- hydroxyl-covered (-111) face of monoclinic-phase HfO2 with 2.3 singly coordinated and 2.3 bridging OH species per nm², reaction [C6H6N]* + Hf(NMe2)4 → NMe2* + [C6H6N]Hf(NMe2)3 (Hf(NMe2)4 = tetrakis(dimethylamido)hafnium) at a full inhibitor layer of aniline (bound by aniline + OH* → C6H6N* + H2O; 4.6 per nm²), 1.31 nm² periodic slab, gas held at 10 Pa: transition-state theory on HSE06-D3(BJ)//r2SCAN+rVV10 (remark: not checked against measurements; from a constrained structure, not a true saddle; the final products' energy is unknown; with estimated vibrations) log₁₀ of the net reaction rate per surface site (s⁻¹) at 150 °C, side reactions ignored -94.6, log₁₀ of the net reaction rate per surface site (s⁻¹) at 250 °C, side reactions ignored -78.2, log₁₀ of the net reaction rate per surface site (s⁻¹) at 350 °C, side reactions ignored -67.1